First-principles data

Compound & Space group & System & Functional & Remark & Result \\
\hline
diffusion of the F interstitial or interstitialcy in bulk WC-type TaN & - & - & r²SCAN & not checked against measurements & migration barrier 3.85 eV \\
AlIr & Pm-3m, #221 & vacancy-mediated migration of iron, replacing aluminum, with an aluminum-site vacancy as its partner & optB86b-vdW on r2SCAN geometries & not checked against measurements; activation energies built on it missed their lab check & migration barrier (in all three dimensions) 2.64 eV; top of the highest hop in which the guest moves (above the lowest guest-vacancy pair) 2.64 eV \\
Mo$_3$Si (trimolybdenum silicide) & Pm-3n, #223 & niobium interstitial migration & PBEsol on r2SCAN geometries & not checked against measurements & migration barrier (in all three dimensions) 1.56 eV; solution energy at the highest saddle (against bulk Nb) 8.89 eV; energy of the true interstitial above the lowest form, where it takes a host atom's site 1.03 eV; migration barrier as a true interstitial, never resting on a host atom's site 0.99 eV \\
Ru2Al3 & I4/mmm & Zr migration by the vacancy mechanism, starting from Zr on Ru's site and a vacancy of Ru, whose lowest pair has Zr moved to Al's site & r²SCAN & not checked against measurements; activation energies built on it missed their lab check & migration barrier (within the (001) plane) 3.04 eV; upper bound on the migration barrier (in all three dimensions) 6.86 eV; top of the highest hop in which the guest moves (above the lowest guest-vacancy pair) 3.04 eV \\
diffusion of the interstitial F along the coincidence interface of tetragonal MoSi2(110) with β-Si3N4(0001) & - & 3:1 lattice match, 29.9° rotation, strains of 3.1% and 2.8% in Si$_3$N$_4$ & RPBE & the same calculation in r2SCAN missed its lab check; an idealized interface; some host atoms leave their sites in the lowest form & migration barrier (along [-111]) 1.20 eV; migration barrier (in the plane, perpendicular to [-111]) 1.13 eV; migration barrier in the easiest direction minus the bulk's 0.84 eV; migration barrier in the easiest direction minus the bulk's, plus the segregation energy -3.89 eV \\
TaB$_2$ (tantalum diboride) & P6/mmm, #191 & vacancy-mediated migration of iron, replacing tantalum, with a tantalum-site vacancy as its partner & optB86b-vdW on r2SCAN geometries & not checked against measurements; an upper bound; activation energies built on it missed their lab check & migration barrier (within the (001) plane) 4.71 eV; upper bound on the migration barrier (in all three dimensions) 6.69 eV; top of the highest hop in which the guest moves (above the lowest guest-vacancy pair) 1.72 eV \\
diffusion of the pair of substitutional Cl and a vacancy on Si sites along the coincidence interface of tetragonal MoSi2(110) with Ta-terminated WC-type TaN(0001) & - & 4:9 lattice match, 0.1° rotation, strains of 2.8% and 2.5% in TaN & GGA-PBEsol & the same calculation in r2SCAN missed its lab check; an idealized interface; may depend on the cell's width & migration barrier (along [-111]) 2.65 eV; migration barrier (in the plane, perpendicular to [-111]) 2.65 eV; migration barrier in the easiest direction minus the bulk's 1.24 eV; migration barrier in the easiest direction minus the bulk's, plus the segregation energy -0.85 eV \\
diffusion of the pair of substitutional S and a vacancy on Sc sites along the Σ5 (210)[001] symmetric tilt grain boundary in L12 Al3Sc & - & - & r²SCAN & not checked against measurements; a path might leave an antisite behind; a lower path may exist & migration barrier (along [1-20]) 2.27 eV \\
cubic scandium oxide & Ia-3, #206 & lanthanum interstitial migration, path: the lowest for long-range travel, charge +3 & HSE & not checked against measurements & migration barrier 2.70 eV \\
diffusion of the pair of substitutional Si and a vacancy on Ni sites along the Σ9 (221)[1-10] symmetric tilt grain boundary in CsCl-type NiAl & - & - & GGA-PBEsol & not checked against measurements; a path might leave an antisite behind; a lower path may exist & migration barrier (along [1-10]) 2.32 eV; migration barrier (along [11-4]) 2.78 eV \\
rock-salt tantalum carbide & - & copper–vacancy pair moving on the tantalum sublattice, path: the lowest for long-range travel & r²SCAN & not checked against measurements & migration barrier 3.99 eV \\
GaP (gallium phosphide) & - & antimony interstitial migration, path: the lowest for long-range travel, charge -1 & GGA-PBEsol & not checked against measurements & migration barrier 1.50 eV \\
zircon-type hafnium silicate & - & palladium interstitial migration, path: the lowest for long-range travel along one line, charge +2 & GGA-PBEsol & not checked against measurements & migration barrier 0.84 eV; migration volume (positive if pressure raises the barrier) 0.1 Å³; slope of the migration barrier with tensile biaxial strain in the (001) plane -31 meV/%; slope of the migration barrier with tensile strain under uniaxial stress along [100] -15 meV/% \\
diffusion of the interstitial B along the coincidence interface of tetragonal MoSi2(110) with Si-terminated 3C-SiC(111) & - & 4:9 lattice match, 0.1° rotation, strains of -2% and -2.3% in SiC & r²SCAN & this method missed its lab check; an idealized interface & migration barrier (along [-111]) 1.93 eV; migration barrier (in the plane, perpendicular to [-111]) 2.03 eV; migration barrier in the easiest direction minus the bulk's -0.22 eV; migration barrier in the easiest direction minus the bulk's, plus the segregation energy -1.73 eV \\
cubic yttrium oxide & - & sulfur–vacancy pair moving on the oxygen sublattice, path: the lowest for long-range travel, charge +2 & r²SCAN & not checked against measurements & migration barrier 2.84 eV \\
Ni$_2$Si (dinickel silicide) & Pnma, #62 & lithium interstitial migration, b is the shortest and c the longest lattice vector & optB86b-vdW on r2SCAN geometries & not checked against measurements & migration barrier (along [010]) 0.61 eV; migration barrier (within the (100) plane) 0.83 eV; migration barrier (in all three dimensions) 1.02 eV; solution energy at the highest saddle (against bulk Li) 3.18 eV \\
Os (osmium) & P6$_3$/mmc, #194 & vacancy-mediated migration of rhodium, replacing osmium, with an osmium-site vacancy as its partner & PBEsol on r2SCAN geometries & not checked against measurements & migration barrier (within the (001) plane) 3.25 eV; upper bound on the migration barrier (in all three dimensions) 3.42 eV; top of the highest hop in which the guest moves (above the lowest guest-vacancy pair) 2.73 eV; solute-vacancy binding energy (positive if they attract) 0.18 eV \\
diffusion of the O self-interstitial along the (120) twin boundary in monoclinic HfO2 & - & charge state -2 & GGA-PBEsol & the same calculation in r2SCAN missed its lab check; no finite-size charge correction & migration barrier (along [001]) 0.33 eV \\
CuAu-I ordered GaInAs$_2$ & - & bromine interstitial migration, an ordered alloy, path: the lowest for long-range travel within one plane, charge +1 & r²SCAN & not checked against measurements & migration barrier 1.21 eV \\
HfB$_2$ (hafnium diboride) & P6/mmm, #191 & vacancy-mediated migration of silicon, replacing hafnium, with a hafnium-site vacancy as its partner & optB86b-vdW on r2SCAN geometries & not checked against measurements; activation energies built on it missed their lab check & migration barrier (within the (001) plane) 4.72 eV; upper bound on the migration barrier (in all three dimensions) 8.37 eV; top of the highest hop in which the guest moves (above the lowest guest-vacancy pair) 4.72 eV \\
ZrSi2 & Cmcm & Ga migration by the interstitial mechanism, axes c < a < b & PBEsol on r2SCAN geometries & not checked against measurements & migration barrier (along [100]) 0.97 eV; migration barrier (within the (010) plane) 1.00 eV; upper bound on the migration barrier (in all three dimensions) 3.74 eV; solution energy at the highest saddle (against bulk Ga) 3.79 eV \\
TiSi$_2$ (titanium disilicide) & Cmcm, #63 & rhenium interstitial migration, b > c > a & optB86b-vdW on r2SCAN geometries & not checked against measurements & migration barrier (along [100]) 3.04 eV; migration barrier (within the (010) plane) 3.04 eV; upper bound on the migration barrier (in all three dimensions) 3.97 eV; solution energy at the highest saddle (against bulk Re) 5.76 eV \\
NiSi$_2$ (nickel disilicide) & Fm-3m, #225 & cadmium interstitial migration & RPBE on r2SCAN geometries & not checked against measurements & migration barrier (in all three dimensions) 1.67 eV; solution energy at the highest saddle (against bulk Cd) 6.02 eV \\
RuAl (ruthenium aluminide) & Pm-3m, #221 & vacancy-mediated migration of scandium, starting from Sc_Ru + V_Ru, lowest-energy pair with Sc moved to the Al site & optB86b-vdW on r2SCAN geometries & not checked against measurements; an upper bound; activation energies built on it missed their lab check & migration barrier (in all three dimensions) 2.12 eV; top of the highest hop in which the guest moves (above the lowest guest-vacancy pair) 1.62 eV \\
MoSi$_2$ (molybdenum disilicide) & I4/mmm, #139 & vacancy-mediated migration of beryllium, replacing silicon, with a silicon-site vacancy as its partner & r²SCAN & not checked against measurements; activation energies built on it missed their lab check & migration barrier (within the (001) plane) 0.53 eV; upper bound on the migration barrier (in all three dimensions) 1.62 eV; top of the highest hop in which the guest moves (above the lowest guest-vacancy pair) 0.53 eV \\
W$_2$C (ditungsten carbide) & P-31m, #162 & vacancy-mediated migration of chromium, replacing tungsten, with a tungsten-site vacancy as its partner & optB86b-vdW on r2SCAN geometries & not checked against measurements; activation energies built on it missed their lab check & migration barrier (along [001]) 2.42 eV; upper bound on the migration barrier (in all three dimensions) 2.47 eV; top of the highest hop in which the guest moves (above the lowest guest-vacancy pair) 2.05 eV \\
RhSi (rhodium silicide) & Pnma, #62 & vacancy-mediated migration of hafnium, Rh-substitutional, in a pair with V_Rh, axes chosen so that c > a > b & PBEsol on r2SCAN geometries & not checked against measurements; an upper bound; activation energies built on it missed their lab check & migration barrier (along [010]) 2.95 eV; upper bound on the migration barrier (within the (001) plane) 3.16 eV; upper bound on the migration barrier (in all three dimensions) 3.83 eV; top of the highest hop in which the guest moves (above the lowest guest-vacancy pair) 1.90 eV \\
AlSc & Pm-3m, #221 & vacancy-mediated migration of titanium, replacing aluminum, with an aluminum-site vacancy as its partner & PBEsol on r2SCAN geometries & not checked against measurements; the whole cell distorts, so it may depend on the cell's size; an upper bound; activation energies built on it missed their lab check & migration barrier (in all three dimensions) 2.76 eV; top of the highest hop in which the guest moves (above the lowest guest-vacancy pair) 1.67 eV \\
CoSi$_2$ (cobalt disilicide) & Fm-3m, #225 & vacancy-mediated migration of iridium, starting from Ir_Si + V_Si, lowest-energy pair with Ir moved to the Co site & PBEsol on r2SCAN geometries & not checked against measurements; an upper bound; a lower path may be missing; activation energies built on it missed their lab check & migration barrier (in all three dimensions) 2.09 eV; top of the highest hop in which the guest moves (above the lowest guest-vacancy pair) 0.89 eV \\
NbSi$_2$ (niobium disilicide) & P6$_2$22, #180 & vacancy-mediated migration of platinum, replacing silicon, with a silicon-site vacancy as its partner & optB86b-vdW on r2SCAN geometries & not checked against measurements; activation energies built on it missed their lab check & migration barrier (along [001]) 0.84 eV; upper bound on the migration barrier (in all three dimensions) 1.00 eV; top of the highest hop in which the guest moves (above the lowest guest-vacancy pair) 0.75 eV \\
ZnO (zinc oxide) & - & platinum interstitial migration, path: the lowest for long-range travel within one plane, charge +1 & r²SCAN & not checked against measurements & migration barrier 0.62 eV \\
NbAl$_3$ (niobium trialuminide) & I4/mmm, #139 & vacancy-mediated migration of tin, replacing aluminum, with an aluminum-site vacancy as its partner & PBEsol on r2SCAN geometries & not checked against measurements; activation energies built on it missed their lab check & migration barrier (within the (001) plane) 0.95 eV; upper bound on the migration barrier (in all three dimensions) 1.66 eV; top of the highest hop in which the guest moves (above the lowest guest-vacancy pair) 0.86 eV \\